DFT results

| Formula | Symmetry | Case | Theory | Remark | Result |
|---|---|---|---|---|---|
| VMoSi3Ge | Cm | - | hybrid DFT (HSE06) | without LO-TO splitting | highest zone-center phonon 413 cm⁻¹ |
| monoclinic SiAs | - | at 6 GPa | r2SCAN+D3(BJ) | without LO-TO splitting | highest zone-center phonon 548 cm⁻¹ |
| MgLu$_{3}$N | Pm$\bar{3}$m, cubic | - | hybrid DFT (HSE06) | - | bulk modulus 85 GPa |
| NbTiZnIn | P4mm | - | DFT (r2SCAN) | doubtful | Drude plasma energy (along c) 1.902 eV |
| Cd$_{3}$Be$_{4}$S$_{6}$Se | R3m, rhombohedral | - | DFT (PBEsol) | - | elastic constant C13 47.24 GPa; elastic constant C33 167.9 GPa; elastic constant C44 27.92 GPa; Poisson's ratio (Hill average) 0.307; longitudinal speed of sound in a polycrystal 5.293 km/s; transverse speed of sound in a polycrystal 2.792 km/s |
| TaIrGa$_{5}$ | P4/mmm, tetragonal | - | DFT (PBEsol) | - | shear modulus (Hill average) 35.79 GPa; Young's modulus (Hill average) 98.91 GPa; elastic constant C11 170.6 GPa; elastic constant C12 118.6 GPa; elastic constant C13 118.2 GPa; elastic constant C33 214.4 GPa |
| Hf$_{3}$ZrC$_{4}$ | I4/mmm, tetragonal | - | hybrid DFT (HSE06) | doubtful: it includes the strain energy of another functional's geometry | formation energy -1.05 eV per atom |
| MgZn$_{2}$S$_{3}$ | I$\bar{4}$m2, tetragonal | at 1 GPa | DFT (r2SCAN) | - | change in volume -1.324 % |